First-principles data

With r²SCAN molecular dynamics, we obtain for the recoil ejection of SiH from the surface of (100) silicon substrate, originally bare with buckled dimers in a p(2×2) pattern, that has taken up 5.1 × 10¹⁴ H atoms cm⁻² (kick along the outward normal to the group SiH as a whole, which has 3 Si-Si bonds to the surface and whose Si lies 1.39 Å below the highest atom, 1.18 nm² cell at 0 K, one trajectory after a recoil of 9.696 eV) a magnetic moment enclosed by the atom-centred spheres of the SiH at a simulation time of 75.12 fs of 0.20 μ_B, a magnetic moment enclosed by the atom-centred spheres of the SiH at a simulation time of 93.74 fs of 0.22 μ_B and a magnetic moment enclosed by the atom-centred spheres of the SiH at a simulation time of 115.68 fs of 0.22 μ_B.